DFT results

Q: What does LAK on r2SCAN geometries give for AlAs (F-43m) with O on 1.56% of the As sites (3.4×10²⁰ cm⁻³) (periodic array of neutral dopants, at the undoped r2SCAN lattice, site symmetry 3m, no spin-orbit coupling) (remark: not checked against measurements)?
A: The calculated average position of the spin-minority impurity-derived gap band with respect to the valence band top is 2.07 eV, the calculated bottom of the dopant-induced minority-spin band in the bandgap, referenced to the top of the valence band is 1.75 eV, the calculated upper edge of the minority-spin impurity band in the gap, measured from the valence band maximum is 2.20 eV, the minority-spin in-gap impurity band filling is 0.0 %, the dopant (O) contribution to the spin-minority defect band in the gap is 11 % and the total projected weight on O's neighbors of the in-gap impurity states in the minority spin channel is 31 %.

Q: What does r²SCAN give for cubic BN (F-43m) with C/(C+B) = 1.56% (1.3×10²¹ cm⁻³) (periodically repeated neutral impurity with 3m point symmetry, at the pure host's r2SCAN lattice constants, SOC not included) (remark: not checked against measurements)?
A: The calculated average position of the spin-minority impurity-derived gap band with respect to the valence band top is 0.08 eV, the calculated bottom of the dopant-induced minority-spin band in the bandgap, referenced to the top of the valence band is -0.15 eV, the calculated upper edge of the minority-spin impurity band in the gap, measured from the valence band maximum is 0.35 eV, the minority-spin in-gap impurity band filling is 100 %, the dopant (C) contribution to the spin-minority defect band in the gap is 4 % and the total projected weight on C's neighbors of the in-gap impurity states in the minority spin channel is 39 %.